Crystal, Space group, Case, Theory, Remark, Result
ordered Ga0.4In0.6N, I4/mmm, -, OFR2, -, density of states within about 0.2 eV of the Fermi level 0.086 states/eV per atom
Mg3Zn5S6Te2, P3m1, -, PET-OMAD-S (machine-learned potential), -, elastic constant C44 16.90 GPa; Poisson's ratio (Hill average) 0.338; longitudinal speed of sound in a polycrystal 4.716 km/s; transverse speed of sound in a polycrystal 2.335 km/s; elastic Debye temperature 275.9 K
TaGaO2, R-3m, -, MACE-MPA-0 (machine-learned potential), -, volume 14.0 Å³ per atom
B2 RuGa, Pm-3m, -0.75% biaxial strain in the (001) plane, DFT-r2SCAN, doubtful: the result may have an error that comes from the set-up or the analysis; without LO-TO splitting, top optical phonon 224 cm⁻¹